Compound, Symmetry, System, Functional, Remark, Top optical phonon [cm⁻¹]
MgZrPd2, P63/mmc, -, EAM (force field), doubtful: it relaxed to a cell whose proportions differ from the given one's by over 8%; without LO-TO splitting, 353
Ge3Hg3Se5Te, C2/m, -, MACE-MPA-0 (machine-learned potential), without LO-TO splitting, 135
ordered Si0.5Ge0.375Sn0.125, Pmm2, "(010) biaxial strain, ε_∥ = +4.5%, ε_⊥ = 0", SevenNet-l3i5 (machine-learned potential), without LO-TO splitting, 314
Ti2NbSb, P4/mmm, -, PET-OMat-S (machine-learned potential), without LO-TO splitting, 244
Hf3AuCu2Zn3, P-62m, -, MACE-MPA-0 (machine-learned potential), doubtful: it relaxed to a cell whose proportions differ from the given one's by over 8%; without LO-TO splitting, 198
FeCu2Ga3, P4/mmm, -, PET-OMat-S (machine-learned potential), without LO-TO splitting, 230
CaAuO2, Cmmm, -, SevenNet-0 (machine-learned potential), without LO-TO splitting, 524
Mg2HgSnSe4, Pmm2, -, MACE-MPA-0 (machine-learned potential), without LO-TO splitting, 196
NiRuGe2, P2_1/m, -, PET-OMat-S (machine-learned potential), without LO-TO splitting, 267
Lu2CN2O2, P-3m1, -, DFT (r2SCAN), without LO-TO splitting, 2143
MgRh2Zn3Si2, P3m1, -, PET-OMat-S (machine-learned potential), without LO-TO splitting, 356
ZnTa4In5, P4/mmm, -, DFT (PBEsol), without LO-TO splitting, 181
Rh5Ni, P-3m1, -, SevenNet-l3i5 (machine-learned potential), without LO-TO splitting, 306
In3Al2P2As3, Imm2, -, PET-MAD-S 1.6+D3(BJ) (machine-learned potential), without LO-TO splitting, 404
KTlBiH, P3m1, -, DFT-LDA, without LO-TO splitting, 1254
RhPt3, Pm-3m, (001)-plane biaxial strain: +2.4%, DFT (PBEsol), without LO-TO splitting, 205
C2H4P4, Cc, -, r2SCAN+D3(BJ), without LO-TO splitting, 3112
TiSi (titanium monosilicide), Cmmm, -, DFT (r2SCAN), without LO-TO splitting, 366
MoCr3Al2C2, P3m1, -, hybrid DFT (HSE06), without LO-TO splitting, 723
ZrTiSi, P-62m, -, DFT (PBEsol), without LO-TO splitting, 431
Co4NiCu3, R-3m, -, PET-OMat-S (machine-learned potential), without LO-TO splitting, 287
YCuTe2, P-3m1, -, PET-OMat-S+D3(BJ) (machine-learned potential), without LO-TO splitting, 185
Ti2WMoCo8, P3m1, -, SevenNet-l3i5 (machine-learned potential), without LO-TO splitting, 406
Pb3ZnSTe3, R3m, -, PET-OMat-S (machine-learned potential), without LO-TO splitting, 193